Simulation summary

formula & system & method & remark & result \\
\hline
a-Al2O3 (7.2 OH/nm²) & reaction O-H* + IMe → O* and (IMe·H)* (IMe = 1,3-dimethylimidazol-2-ylidene), supercell area of 1.11 nm² & rev-vdW-DF2//r²SCAN+rVV10 & not checked against measurements; one patch of a glass that a learned potential made; the slab has a lower form & energy of the adsorbed products relative to the separated reactants -1.72 eV \\
the reaction PF* → F* + P* on Mo(110) & - & rev-vdW-DF2 & not checked against measurements & surface reaction energy ΔE, each adsorbate in its own cell -1.05 eV \\
surface reaction CH3CHCHC_ads → CH2CHCHC_ads + H_ads on single-crystal Ru(10-11) & - & r²SCAN+rVV10//rev-vdW-DF2 & not checked against measurements & surface reaction energy ΔE, each adsorbate in its own cell -0.73 eV \\
elementary step AlFI2* → AlI2* + F* at the Al/Rh-terminated (110) surface of RhAl & - & RPBE//rev-vdW-DF2 & this method puts whole depositions too far uphill; a bond is so stretched that an adsorbate may be little more than its pieces; a pose with a barely broken bond is lower & surface reaction energy ΔE, each adsorbate in its own cell 0.93 eV \\